Computed values

Task: estimate the LAK ΔSCF on r2SCAN geometries result for an In atom (neighbours O at 2.02, 2.02, 2.13 and 2.17 Å; nearest metal Zn at 3.23 Å; 2.23 Å from the defect) at an O vacancy (charge +2; the missing O was bonded to 2 In and 2 Zn; nearest metals Zn at 2.1 Å, In at 2.2 Å, In at 2.4 Å, Zn at 3.1 Å and In at 3.8 Å) in amorphous multicomponent oxide with In, Ga and Zn cations in a mole ratio of 3:1:1 (remark: not checked against measurements; a learned potential made the glass; without the cell's charged background, about 0.2 eV higher per unit of positive charge).
Answer: core-electron binding energy shift ΔCEBE of In 3d from the In mean in the defect-free film 0.79 eV

Q: What does LAK on r2SCAN geometries give for an O atom (neighbours Ga at 1.85 Å (which has 3 O), Ga at 1.87 Å (4 O), Zn at 1.94 Å (4 O); 2.4 Å from the defect) at an O vacancy with one H 3.2 Å away (charge 0; as H on metal; the missing O was bonded to 2 Ga and 1 Zn; the metals nearest to the vacant site are Ga at 1.6 Å, Zn at 1.7 Å, Zn at 2.6 Å, Ga at 3.1 Å and Ga at 3.2 Å) in gallium zinc oxide (amorphous, 1 Ga per 1 Zn) (remark: not checked against measurements; a learned potential made the glass; this form is never the stable one in HSE06)?
A: The ¹⁷O isotropic hyperfine coupling constant is -20.8 MHz, the ¹⁷O hyperfine coupling A_xx (smallest-magnitude principal value) is -12.8 MHz, the intermediate-magnitude principal component of the oxygen-17 hyperfine interaction is -13.2 MHz and the largest-magnitude principal value of the ¹⁷O hyperfine tensor is -36.3 MHz.

Task: estimate the r2SCAN on HSE06 geometries result for a complex of Zr replacing Al and Ge replacing Al in AlN (charge -1, spin 1/2, about Cs symmetry, nucleus: Zr with 4 N at 2.01 to 2.28 Å and 1 Ge at 2.60 Å, part of the defect and with the most spin).
Answer: spin density integrated over the atom's Voronoi cell 0.470 electrons

Q: What does harmonic transition-state theory on optB88-vdW//rev-vdW-DF2 give for the reaction N2H4* → 2 NH2* on Ru(0001) precovered with 9.8 CO per nm² (1.02 nm² cell) (remark: the same calculation in rev-vdW-DF2 missed its lab check on clean surfaces' barriers; any barrier to entering the layer is left out)?
A: The common logarithm of the reaction probability per surface collision from the gas phase at 300 °C, layer blocking not included is 0.0.

Q: What does PBEsol ΔSCF on r2SCAN+rVV10 geometries give for a C atom (in CF2; bonded to 2 F, and to O and Si of the surface) of reacted CF2 (inserted into a surface Si-O bond) on amorphous SiO2 with 4.1 F per nm² (coverage 0.69 per nm²) (remark: its lab check passed, but had no case like this; one small patch, and a learned potential made the glass; the surface is metastable, as it has a lower form; other products may be lower)?
A: The C 1s core-level binding energy (CLBE, from the surface's pre-adsorption vacuum level, aligned to one measured peak) is 296.51 eV.

Q: What does HSE06 give for Te replacing Se in As2Se3 (#12) (4i site, CN = 3 (As), d_avg = 2.62 Å, each μ equal to that of the pure element) (remark: a lower state may be missing; not checked against measurements)?
A: The formation energy (E_F = E_g/2) is 0.17 eV, the most stable charge state with the Fermi level at midgap is 0.00 e and the formation energy (charge 0, Fermi level at VBM) is 0.17 eV.

Task: estimate the RPBE on rescaled r2SCAN geometries result for a suspended 0.43 nm diameter [0001]-oriented nanowire of WC (#187) (4-atom W2C2 repeat unit) (remark: not checked against measurements; partly reconstructed from the ideal cut).
Answer: energy ΔE above the bulk crystalline phase (T = 0 K) 2.400 eV/atom and excess energy normalized by the nominal surface area at 0 K 3.93 J m⁻²

Q: What does r²SCAN give for an extra K atom in amorphous Ta2N (relaxed from the largest voids, mean over sites) (remark: this method missed its lab check; a learned potential made the glass; an estimate, as the glass settled further at some sites; single hops understate the barrier to diffusion)?
A: The E_sol at the saddle point of the easiest hop, referenced to bulk K is 6.33 eV.

Task: estimate the optB88-vdW//rev-vdW-DF2 result for the reaction Ir(MeCp)(chd)* → Ir(cyclo[C(CH2)CHCHCHCH])(chd)* + H* on Ir(211) precovered with 5.5 H per nm² (1.82 nm² cell, chd: 1,3-cyclohexadiene) (remark: the same calculation in rev-vdW-DF2 missed its lab check on clean surfaces' barriers; it binds differently on the clean surface).
Answer: ΔE_TS relative to the clean surface (gas-phase reference for both) 0.52 eV

Q: What does ωB97M-V//ωB97X-D3(BJ) give for the gas-phase ion-pair formation e⁻ + FeCp(SiH3)(CO)2 → Fe(SiH3)(CO)2⁺ (rearranged) + Cp⁻ + e⁻ (remark: not checked against measurements; the double hybrid and the other functionals disagree; spin-contaminated)?
A: The thermochemical onset at 0 K is 9.46 eV.

Task: estimate the r2SCAN+rVV10 on rev-vdW-DF2 geometries result for an ordered monolayer of the phosphonic acid C18H39O3P (R-PO(OH)2 → RPO3H* + ½ H2, R = octadecyl) on clean palladium (111) surface (molecular coverage 5.09 nm⁻², 1 per periodic cell) (remark: not checked against measurements; r2SCAN+rVV10's magnetism here may be an artefact).
Answer: SAM formation energy per molecule vs the unfunctionalized surface and gas-phase precursor (negative if exothermic) -2.49 eV and work function of the bare surface 5.34 eV

Q: What does HISS give for an interstitial O2 molecule in amorphous In-Ga-Zn oxide (In:Ga:Zn = 2:1:3) (Fermi level at the conduction band minimum, against O2 gas) (remark: a learned potential made the glass; not checked against measurements, and a related check on crystals missed; without dispersion)?
A: The formation energy SD over void-adjacent sites (net charge -1) is 0.36 eV.

Task: estimate the PBEsol on r2SCAN+rVV10 geometries result for a shorted capacitor of tetragonal (P4mm) PbZr0.5Ti0.5O3 (001) between Rh(001) electrodes (17 cation planes thick, ending in PbO, ordered alloy, fcc Rh strained to fit the film, single domain) (remark: the same calculation in r2SCAN+rVV10 missed its lab check; the electrode is strained by up to 6.0%; an interface reacted; includes any change in the interface's bonding).
Answer: n-type SBH difference between polarization states (away from minus toward the electrode) -0.03 eV

Task: estimate the r²SCAN result for Mn replacing Rh in RhSi (#62) (chemical potentials bounded by the elemental phases or spontaneous vacancy formation, competing compounds not considered) (remark: not checked against measurements).
Answer: Mn impurity formation energy in the Rh-rich limit, referenced to bulk Mn 1.14 eV and Mn impurity formation energy in the Si-rich limit, referenced to bulk Mn -0.55 eV

Task: estimate the r²SCAN result for a Ga atom (bonded to 4 O; 3.56 Å from the defect) at interstitial H (charge -1; as H on metal; nearest metals Ga at 1.6 Å, In at 2.4 Å, In at 3.1 Å, In at 3.3 Å and Ga at 3.6 Å) in indium gallium oxide (amorphous, 3 In per 1 Ga) (remark: such values missed their lab check; a learned potential made the glass; usually not the lowest form at this charge; includes a lasting rearrangement of the glass).
Answer: quadrupole interaction constant C_Q of the ⁷¹Ga nucleus -15.0 MHz and EFG tensor asymmetry 0.80

Task: estimate the HSE06-D3(BJ)//r2SCAN+rVV10 result for the reaction PH3(g) + CH3* → PH2* + CH4(g) (exchange with a surface group; the molecule's H atom bonds to the surface group's C atom, and the rest of the molecule stays on the surface) at a surface Ga atom on otherwise bare GaAs(111)A-(2 × 2) surface (with an H-terminated As neighbour, 1.66 nm² supercell) (remark: not checked against measurements).
Answer: activation barrier from the adsorbed state 1.14 eV, E_TS relative to separated reactants 0.39 eV and E_b,rev referenced to the adsorbed products 1.43 eV

Task: estimate the r²SCAN result for an O atom (bonded to 2 In and 1 Zn; 3.01 Å from the defect) at an O vacancy with one H 3.0 Å away (charge -1; as H on metal; the missing O was bonded to 1 In and 2 Zn; the metals nearest to the vacant site are In at 1.5 Å, Zn at 1.7 Å, Zn at 2.6 Å, Ga at 3.1 Å and Zn at 3.1 Å) in amorphous In-Ga-Zn oxide (In:Ga:Zn = 1:1:4) (remark: such values missed their lab check; a learned potential made the glass; metals trap two of the electrons, and in HSE06 such forms are almost never as stable as charge +1).
Answer: C_Q (e²qQ/h) of ¹⁷O 4.97 MHz and EFG tensor asymmetry 0.60

Q: What does HSE06 on r2SCAN geometries give for an H atom (neighbours Ga at 1.53 Å (which has 3 O), In at 2.19 Å (5 O); nearest O at 2.43 and 2.66 Å) at interstitial H (charge -1; as H on metal; nearest metals Ga at 1.5 Å, In at 2.2 Å, Ga at 2.7 Å, Ga at 3.1 Å and Ga at 3.2 Å) in amorphous In-Ga oxide (In:Ga = 1:5) (remark: such values missed their lab check, which had only other elements; a learned potential made the glass; usually not the lowest form at this charge)?
A: The nuclear quadrupole coupling constant C_Q of ²H is 0.093 MHz and the EFG tensor asymmetry is 0.18.

Q: What does r²SCAN give for a complex of O replacing P and O replacing P in InP (q = 0, C2v)?
A: The average O–In bond length (3 bonds) for the second of the defect's two O atoms (64-site supercell, single k-point) is 2.221 angstrom, the average distance between one of the two defect O atoms and 3 neighboring In atoms (64-site supercell, single k-point) is 2.208 angstrom and the total magnetic moment (spin contribution) is 0 μ_B.

Task: estimate the PBEsol result for diffusion of the pair of substitutional Cl and a vacancy on Si sites along the (112)[1-10] symmetric tilt grain boundary in C11b WSi2 (remark: not checked against measurements).
Answer: defect formation energy at the boundary minus that of the same defect in bulk WSi2 -2.34 eV

Task: estimate the r2SCAN+rVV10 on rescaled r2SCAN geometries result for migration of the Ar interstitial in Al2Au (#225) (pathway passes through substitutional Ar on the Al site, with the Al atom kicked out) (remark: not checked against measurements).
Answer: activation barrier for 3D migration neglecting zero-point vibrational energy 0.46 eV and 3D diffusion barrier with r2SCAN zero-point correction 0.44 eV

Task: estimate the PBEsol ΔSCF on r2SCAN+rVV10 geometries result for a C atom (in C5MoO5; bonded to O and Mo; one of 3 alike) of reacted Mo(CO)6 (split into C5MoO5 (on N and Si) and CO (on N and Si)) on bare (0001) β-Si3N4 (at a coverage of 0.67/nm²) (remark: its lab check passed, but had no case like this; the surface is metastable, as it has a lower form; other products may be lower).
Answer: C 1s core-level binding energy (CLBE, from the surface's pre-adsorption vacuum level, aligned to one measured peak) 292.02 eV

Q: What does r2SCAN with a full core hole give for an O atom (neighbours Ga at 1.84 Å (which has 4 O), Ga at 1.90 Å (5 O), In at 2.11 Å (5 O); 2.9 Å from the defect) at an O vacancy (charge +2; the missing O was bonded to 2 Ga and 1 Zn; nearest metals Ga at 1.9 Å, Zn at 2.6 Å, Ga at 2.6 Å, Ga at 3.3 Å and Zn at 3.4 Å) in amorphous multicomponent oxide with In, Ga and Zn cations in a mole ratio of 1:3:2 (remark: such values missed their lab check; a learned potential made the glass)?
A: The O K-edge absorption onset shift relative to the same atom without the defect is -0.57 eV and the defect-induced shift of the same atom's O K-edge absorption centroid is 0.04 eV.

Task: estimate the ωB97M-V/C-PCM//B3LYP-D4 result for Si–Si scission by NH2O⁻(aq) at SiH-Si in a Si(111) cluster model (corner site, H-terminated Si10 cage) (3 added explicit waters, c(etchant) = 1 mol/L, along the associative path) (remark: this method missed its lab check; no saddle was found, so a constrained structure stands in for it).
Answer: free energy of the Si–Si cleavage transition state TS2 at 25 °C relative to the reactants at infinite separation 33.6 kJ/mol

Q: What does HSEsol give for a complex of Zr replacing Y and Ca replacing Y in cubic Y2O3 (minimum-energy configuration at every charge state) (remark: the supercell may bias an open shell's anisotropy; not checked against measurements)?
A: The minimum eigenvalue of the elastic dipole tensor P(q = +1), electron chemical potential at the VBM (positive for a defect that expands the host) is -6.2 eV, the middle eigenvalue of the elastic dipole tensor, charge state +1, E_F at the valence band maximum (positive for lattice expansion) is -3.2 eV and the highest elastic dipole principal value for the defect with charge +1, Fermi level at the top of the valence band (expansion positive) is -2.3 eV.

Q: What does r²SCAN give for the (100) face of TaP (#109) (NbAs-type structure, 16.6 Å slab, relaxed in the 1×1 cell, a cut that shares one atomic plane's atoms between the two sides, with Ta and P outermost on both sides, on one of the slab's two faces, for the Ta atom 1.64 Å below the outermost atom) (remark: r2SCAN probably overstates the clean faces' magnetism; the clean faces are a reconstruction, which may need heat to form)?
A: The z − z_bulk (z along the outward surface normal) is -0.07 angstrom, the lateral atomic relaxation from the bulk-truncated position is 0.09 angstrom, the QTAIM atomic charge is 1.40 e and the shortest Ta-P interatomic distance is 2.472 angstrom.

Task: estimate the HISS result for interstitial C near the SiO2/4H-SiC interfaces on both polar faces (model 3) (a-SiO2/4H-SiC(000-1) (C face), interface 2, 0.6 Å into the a-SiO2, q = +2: 1 C + 1 O neighbours, q = -2: 1 C + 1 H + 1 O + 1 Si neighbours) (remark: one site in one model; includes a wider rearrangement of the stack; a charge may be bound only by the small cell; the same calculation in HSE06 missed its lab check).
Answer: disproportionation energy U_eff for 2 D^q → D^(q+1) + D^(q−1), q = 0 3.71 eV

Task: estimate the HISS result for a V_As–H complex near the interface of Al2O3 with In-terminated InAs(001) (2.0 Å from interface 1 into the InAs, whose upper (001) face is cation-terminated and abuts Al2O3) (remark: one site in one model; includes a wider rearrangement of the stack; the defect moves or rebonds away from this site; its depth differs with its charge; not checked against measurements).
Answer: passivation energy referenced to molecular H2 (negative = exothermic, E_F at mid-gap of InAs) 0.80 eV

Task: estimate the RPBE//rev-vdW-DF2 result for the reaction H2O* → OH* + H* on Mo(110) precovered with 1.8 CH2CHCHCH2 per nm² (1.12 nm² cell) (remark: the layer has a lower arrangement that the search missed).
Answer: activation energy from the adsorbed reactant 0.50 eV, E_a,rev (from separately adsorbed products) 1.68 eV and ΔE_TS relative to the clean surface (gas-phase reference for both) 0.09 eV

Task: estimate the transition-state theory on r2SCAN+rVV10 result for a single Al adatom at a B step (with a triangular microfacet), with Ag in every second site of its edge, of Al(111) (remark: this method missed its lab check on barriers; the adatom is metastable, as it's lower once it enters or rearranges the surface; the added element's arrangement is assumed; only a scale, as the barrier is under 3 kT).
Answer: single-path rate of terrace migration by hopping at 25 °C 1.5e+12 s⁻¹, single-path rate of terrace migration by hopping at 100 °C 1.6e+12 s⁻¹, single-path rate of terrace migration by hopping at 250 °C 1.7e+12 s⁻¹ and single-path rate of terrace migration by hopping at 400 °C 1.8e+12 s⁻¹

Task: estimate the r²SCAN result for Er replacing Ta in ferroelectric TaLiO3 (#161).
Answer: r_min(Er–O), charge state q = +2 2.08 angstrom, displacement of Er from the lattice site in charge state +2 0.11 angstrom, r_min(Er–O), charge state q = -1 2.11 angstrom, displacement of Er from the lattice site in charge state -1 0.05 angstrom, r_min(Er–O), charge state q = -2 2.12 angstrom and displacement of Er from the lattice site in charge state -2 0.03 angstrom

Task: estimate the r2SCAN+rVV10 result for (0001)-oriented wurtzite Al0.67Sc0.33N between shorted (111)-oriented platinum electrodes (8 cation planes thick, ordered alloy with zigzag chains of the rarer cation, fcc Pt strained to fit the film, single domain, with 1/3 F added for each outermost cation at its top interface) (remark: not checked against measurements; an interface reacted; such voltages were far off in lab checks, mostly with the wrong sign).
Answer: built-in bias from the top-minus-bottom electron barrier difference at zero electric displacement -0.49 V